DFT results

r²SCAN+rVV10 run on Sb2TeSe2 [Pnma, No. 62] finished: mass per unit volume = 5.99 g/cc, signed distance to the hull of all other phases (positive above) = 23 meV/atom, cohesive energy per atom = 2.92 eV atom⁻¹